Simulation summary

We ran r²SCAN with HSE06 band edges on $\mathrm{V_{H}}$ in K$_{4}$(H$_{2}$P$_{2}$O$_{7}$)$_{2}$·H$_{2}$O [C2/c, #15] (on the 8f position with (x, y, z) = (0.09, 0.3, 0.65)) (remark: further charges may be stable) and found that its zero phonon line (electron capture at charge 0) is 5.27 eV, its relaxation energy (electron capture at charge 0) is 1.31 eV, its mean phonon energy (electron capture at charge 0) is 105 meV, its classical barrier to nonradiative capture (electron capture at charge 0) is 3.01 eV, its emission peak if radiative (electron capture at charge 0) is 3.97 eV and its emission width at 300 K (electron capture at charge 0) is 0.89 eV.

We ran DFT-HSE06 on Ni on Si's site in orthorhombic Ba2SiO4 [Pnma] and found that its zero phonon line (hole capture at charge -2) is 3.59 eV, its relaxation energy (hole capture at charge -2) is 1.29 eV, its mean phonon energy (hole capture at charge -2) is 58 meV, its lower bound on the Huang Rhys factor (hole capture at charge -2) is 22.4, its classical barrier to nonradiative capture (hole capture at charge -2) is 1.03 eV and its emission peak if radiative (hole capture at charge -2) is 2.30 eV.

We ran r²SCAN with HSE06 band edges on $\mathrm{Si_{P}}$ in B1 Na3 P2 [P2$_{1}$/c, #14] (crystallographic site 4e, x/a = 0.0, y/b = 0.72, z/c = 0.36) and found that its zero phonon line (electron capture at charge 0) is 1.33 eV, its relaxation energy (electron capture at charge 0) is 0.41 eV, its mean phonon energy (electron capture at charge 0) is 43 meV, its lower bound on the Huang Rhys factor (electron capture at charge 0) is 9.7, its classical barrier to nonradiative capture (electron capture at charge 0) is 0.50 eV and its emission peak if radiative (electron capture at charge 0) is 0.91 eV.

We ran r²SCAN+rVV10 with HSE06 band edges on $\mathrm{Se_{As}}$ in As1 Sr1 [P-62m, #189] (4h site at (1/3, 2/3, 0.21)) (remark: further charges may be stable) and found that its zero phonon line (electron capture at charge 0) is 0.43 eV, its relaxation energy (electron capture at charge 0) is 0.38 eV, its mean phonon energy (electron capture at charge 0) is 20 meV, its lower bound on the Huang Rhys factor (electron capture at charge 0) is 19.1 and its classical barrier to nonradiative capture (electron capture at charge 0) is 0.00 eV.

When a vanadium atom occupying a Ge lattice site in Ca2 Ge7 O16 [P-4b2, #117] (at (x, y, z) = (0.37, 0.87, 0), Wyckoff 4g) is calculated with DFT-HSE06, the zero phonon line (electron capture at charge +1) is 3.40 eV, the relaxation energy (electron capture at charge +1) is 1.03 eV, the mean phonon energy (electron capture at charge +1) is 86 meV, the lower bound on the Huang Rhys factor (electron capture at charge +1) is 12.0, the classical barrier to nonradiative capture (electron capture at charge +1) is 1.37 eV and the emission peak if radiative (electron capture at charge +1) is 2.37 eV.

When $\mathrm{V_{P}}$ in P4 Si1 Sn1 Zn2 [I-4, #82] is calculated with r²SCAN with HSE06 band edges, the zero phonon line (electron capture at charge +1) is 1.09 eV, the relaxation energy (electron capture at charge +1) is 0.19 eV, the mean phonon energy (electron capture at charge +1) is 31 meV, the lower bound on the Huang Rhys factor (electron capture at charge +1) is 6.1, the classical barrier to nonradiative capture (electron capture at charge +1) is 1.05 eV and the emission peak if radiative (electron capture at charge +1) is 0.90 eV.

We ran r²SCAN+rVV10 with HSE06 band edges on $\mathrm{Zr_{Y}}$ in Cd1 Cs1 Se3 Y1 [Cmcm, #63] and found that its zero phonon line (hole capture at charge 0) is 2.00 eV, its relaxation energy (hole capture at charge 0) is 0.41 eV, its mean phonon energy (hole capture at charge 0) is 21 meV, its lower bound on the Huang Rhys factor (hole capture at charge 0) is 19.8, its classical barrier to nonradiative capture (hole capture at charge 0) is 1.53 eV and its emission peak if radiative (hole capture at charge 0) is 1.59 eV.

When $\mathrm{N_{i}}$ in Al7 N8 Y1 [Cm, #8] is calculated with r²SCAN with HSE06 band edges, the zero phonon line (hole capture at charge -1) is 2.46 eV, the relaxation energy (hole capture at charge -1) is 0.84 eV, the mean phonon energy (hole capture at charge -1) is 81 meV, the lower bound on the Huang Rhys factor (hole capture at charge -1) is 10.3, the classical barrier to nonradiative capture (hole capture at charge -1) is 0.79 eV and the emission peak if radiative (hole capture at charge -1) is 1.63 eV.